First-principles data

Q: What does r2SCAN give for LaNd₂SnO in P4/mmm, tetragonal (under biaxial strain of +2% in the (001) plane)?
A: The ⟨σ∥⟩ (tension positive) is 2.043 GPa.

Q: What does r2SCAN give for HfFeAl₅ in P4/mmm, tetragonal (under biaxial strain of -3.6% in the (110) plane)?
A: The ⟨σ∥⟩ (tension positive) is -9.870 GPa.

Task: estimate the PBEsol result for Ba2BiTaO6 in C2/m (+3% biaxial strain in the (010) plane, other dimensions held).
Answer: ⟨σ∥⟩ (tension positive) 8.075 GPa

Q: What does PBEsol give for Sb2InSn in P4/mmm (-2% biaxial strain in the (001) plane)?
A: The ⟨σ∥⟩ (tension positive) is -3.676 GPa.